Calculated properties

[LDA (VWN)] Fe2AgIn3 in P4/mmm: density of electronic states g(E) within roughly 0.2 eV on either side of the Fermi level = 1.020 states/eV per atom, spin polarization P close to the Fermi level = -64.26 %, largest local spin magnetic moment μ_spin = 1.984 Bohr magnetons
[mBJ] AgH4WNSe4 in I-4: median ħω of optical transitions = 4.209 eV